crystal & space group & case & theory & remark & result & experiment \\
\hline
IrRuSe$_6$Sr & P312, no. 149 & - & DFT (PBEsol) & without LO-TO splitting & ω$_{max}$(Γ) 223 cm⁻¹ & - \\
Ga4 S1 Se1 Te4 & P1 & - & MACE-MPA-0 (machine-learned potential) & - & volume per atom 30.6 Å³ per atom & - \\
AlBiO$_3$ & R$\bar{3}$, no. 148 & - & DD-r²SCANH & - & calculated energy band gap 4.98 eV & - \\
Li2YLuS4 & I-4m2 & - & SCAN+rVV10 & - & electron effective mass 0.37 m₀ & - \\
ordered Sr$_{0.25}$Ca$_{0.75}$S & P4/mmm, no. 123 & - & BEEF-vdW & - & K$_0$ 52 GPa & - \\
Al$_4$Pt$_2$Ru & R$\bar{3}$m, no. 166 & +1% uniaxial deformation along [0001] & DFT (r2SCAN) & - & near-Fermi-level density of states (DOS, window half-width ≈ 0.2 eV) 0.247 states/eV per atom; E(ε) − E(0) 1.106 meV atom⁻¹; σ (uniaxial, tension positive) 2.355 GPa & - \\
AlCo$_2$Fe & Fm$\bar{3}$m, no. 225 & +0.75% uniaxial deformation along [111] & EAM (force field) & without LO-TO splitting & ω$_{max}$(Γ) 341 cm⁻¹ & - \\
kesterite Ag$_2$S$_4$SiZn & - & - & DFT (r2SCAN) & - & calculated density 4.371 g cm⁻³; average nearest-neighbor distance ⟨d$_{NN}$⟩ 2.268 Å; a 5.706 Å; c-axis length 10.21 Å; mean distance d$_{avg}$ of the 4 nearest atoms from the Si site 2.137 Å & Ag2S4SiZn (monoclinic, Pc): density = 4.366 g/cm³ (calculated from X-ray cell) \\